Simulation summary

hexagonal ZrB2 [P6/mmm, hexagonal], carbon trapped by the boron vacancy, nearest neighbors of C: 3 B by RPBE on rescaled r2SCAN geometries (remark: not checked against measurements) -> binding energy of interstitial C to the vacancy (positive if they attract, without zero-point energy) 5.71 eV, binding energy of interstitial C to the vacancy (positive if they attract, with zero-point energy from r2SCAN) 5.76 eV